1. Mn3Co in P63/mmc, (0001) slab, film 7.8 angstroms in thickness: HSE06 hybrid DFT N(E) within ~0.2 eV of EF 0.700 states/eV per atom
2. HfPd2In, (110)-oriented slab, roughly 10 angstroms thick: r2SCAN meta-GGA N(E) within ~0.2 eV of EF 0.499 states/eV per atom
3. La2RuPd in Fm-3m, (110) slab, film 10.1 angstroms in thickness: r2SCAN meta-GGA N(E) within ~0.2 eV of EF 0.595 states/eV per atom
4. TiNi4Cu3 in I4/mmm, (100) slab, film 3.6 angstroms in thickness: DFT (PBEsol) N(E) within ~0.2 eV of EF 0.703 states/eV per atom